m-hafnium dioxide, Ba_Hf-V_O pair | PBE0 | binding energy (positive if they attract) (Ba_Hf(-2) + v_O(+2) → Ba_Hf–v_O(0)) 2.96 eV | binding energy (positive if they attract) (Ba_Hf(-2) + v_O(+1) → Ba_Hf–v_O(-1)) 1.91 eV | binding energy (positive if they attract) (Ba_Hf(-2) + v_O(0) → Ba_Hf–v_O(-2)) 0.77 eV | binding energy (positive if they attract) (Ba_Hf(-2) + v_O(-1) → Ba_Hf–v_O(-3)) 0.50 eV
zinc-blende Si0.5Ge0.5, C_Si-P_Ge pair, alloy in an ordered configuration | DFT-HSE06 (remark: C_Si–P_Ge(-1) can rearrange into a lower defect; C_Si(0) can rearrange into a lower defect) | binding energy (positive if they attract) (C_Si(0) + P_Ge(+1) + 2 e⁻ → C_Si–P_Ge(-1)) 0.16 eV